We ran HSE06 on As substituting for Si (site 3 of 3) in 5H-CaAlSi (P-6m2) (1 in 20) (remark: doubtful) and found that its substitution energy is -0.65 eV.
We ran vdW-DF3-opt2 on Pb substituting for Si in Zr2Si (I4/mcm) (1 in 8) (remark: doubtful: it includes the strain energy of another functional's geometry) and found that its substitution energy is 2.28 eV.
When antimony on the selenium site in a sheet of chromium selenide bromide (CrSeBr) (1 in 12) is calculated with HSE06, the substitution energy is 2.37 eV.
When Hg substituting for In (site 1 of 3) in In3GaAl3P7 (R3m) (1 in 9) is calculated with PBEsol (remark: doubtful: it relaxed to a cell whose proportions differ from the given one's by over 8%), the substitution energy is 1.19 eV.
When Ga substituting for Zn in BeZnTe2 (I-42d) (1 in 8) is calculated with r2SCAN, the substitution energy is 1.35 eV.
We ran r2SCAN+SOC on indium on the zinc site in Zn4Cu4Hf (No. 139) (1 in 12) (remark: doubtful: it includes the strain energy of another functional's geometry) and found that its substitution energy is 0.38 eV.
When Sc substituting for Ta in rock-salt TaC (Fm-3m) (1 in 27) is calculated with r2SCAN, the substitution energy is -1.29 eV.
When nitrogen on the sulfur site in In2BaS2Se2 (No. 66) (1 in 8) is calculated with SCAN+rVV10 (remark: doubtful: it includes the strain energy of another functional's geometry), the substitution energy is 3.74 eV.
When I substituting for Br in InSb2O4Br (P4/mmm) (1 in 4) is calculated with LDA (remark: doubtful: it includes the strain energy of another functional's geometry), the substitution energy is 0.62 eV.
We ran rVV10 on nitrogen on the sulfur site in ordered YTe0.5S0.5 (No. 194) (1 in 8) (remark: doubtful: it includes the strain energy of another functional's geometry) and found that its substitution energy is 1.22 eV.
We ran PET-OMat-S (machine-learned potential) on strontium on the yttrium site in RhYH6 (No. 166) (1 in 8) and found that its substitution energy is 0.58 eV.
When titanium on the tungsten site in Rh3W (No. 194) (1 in 6) is calculated with LDA (remark: doubtful: it includes the strain energy of another functional's geometry), the substitution energy is -1.72 eV.